r2SCAN+rVV10 run on Os grown pseudomorphically on Ta(110), 3 atomic layers thick finished: work function (WF) = 5.04 eV, d_min(first layer–Ta_sub) = 2.66 Å, net atomic charge from Bader analysis, per first-layer atom = -0.54 e, layer-resolved Hirshfeld spin moment per atom of the top layer, absolute value = 0.48 μ_B, d-band center of the top layer relative to the Fermi level = -1.51 eV
harmonic transition-state theory on optB88-vdW//rev-vdW-DF2 run on the reaction CH2CHCHCH2* + O* → CH2CHCHCH* + OH* on Ru(10-15) (remark: the same calculation in rev-vdW-DF2 missed its lab check on barriers) finished: base-10 logarithm of the per-site forward rate constant in s⁻¹ at 200 °C and unit coverages = -6.4, base-10 logarithm of the per-site forward rate constant in s⁻¹ at 300 °C and unit coverages = -3.1, base-10 logarithm of the per-site forward rate constant in s⁻¹ at 400 °C and unit coverages = -0.7, log₁₀(k_−1/s⁻¹), reverse step, per site with θ = 1 for each reacting adsorbate, T = 300 °C = 3.3